| Crystal | System | Functional | Remark | Result |
|---|---|---|---|---|
| NH2/NH-terminated amorphous Si3N4 (4.3 NH2/nm², 4.3 NH/nm²) | reaction N-H* + Ru(EtCp)2 → N-Ru(EtCp)* + EtCpH (Ru(EtCp)2 = bis(ethylcyclopentadienyl)ruthenium) at a full inhibitor layer of butylamine (bound by BuNH2 → C4H11N*; 1.7 per nm²), less one molecule per cell,, 1.16 nm² surface unit cell | r2SCAN+rVV10 | an unconfirmed saddle; one patch of a glass that a learned potential made; the slab has a lower form | reacting H-C distance at the transition state 1.33 Å; reacting Ru-N distance at the transition state 2.32 Å; reacting N-H distance at the transition state 1.42 Å; minimum reacting Ru-C separation at the transition state among 5 2.33 Å; longest reacting Ru–C distance at the TS (of 5) 3.72 Å |
| methylated amorphous SiO2 with 2.8 Si-CH3/nm² and 1.4 OH/nm² (model of SiOCH) | reaction O-H* + Ru(EtCp)2 → O-Ru(EtCp)* + EtCpH (Ru(EtCp)2 = bis(ethylcyclopentadienyl)ruthenium) at a full inhibitor layer of butyl(dimethylamino)dimethylsilane (bound by SiMe2(nBu)(NMe2) + H* → SiC6H15* + C2H7N; 0.7 per nm²), 1.45 nm² surface unit cell | r2SCAN+rVV10 | one patch of a glass that a learned potential made; the slab may have a lower form | reacting H-C distance at the transition state 1.34 Å; reacting Ru-O distance at the transition state 2.15 Å; reacting O-H distance at the transition state 1.28 Å; minimum reacting Ru-C separation at the transition state among 5 2.30 Å; longest reacting Ru–C distance at the TS (of 5) 3.12 Å |